Calculated properties

r2SCAN+U, Reuss's bound at 300 K predicts that BaSrTh$_{2}$V$_{4}$O$_{12}$ [#6] has a bulk modulus at room temperature (Reuss average, r2SCAN+U) of 162.3 GPa.

r2SCAN+U, Reuss's bound at 300 K predicts that potassium copper oxide (K$_{3}$CuO$_{2}$) [#92] has a bulk modulus at room temperature (Reuss average, r2SCAN+U) of 29.4 GPa.

r2SCAN+U, Reuss's bound at 300 K predicts that Zn$_{5}$Be$_{4}$Fe$_{3}$Si$_{6}$O$_{24}$ [#1] has a bulk modulus at room temperature (Reuss average, r2SCAN+U) of 139.6 GPa.

r2SCAN+U, Reuss's bound at 300 K gives cadmium manganese oxide (Cd$_{3}$MnO$_{4}$) [#139] a bulk modulus at room temperature (Reuss average, r2SCAN+U) of 142.3 GPa.

r2SCAN+U, Reuss's bound at 300 K gives 9R-BaMnO3 [R-3m] a bulk modulus at room temperature (Reuss average, r2SCAN+U) of 110.0 GPa.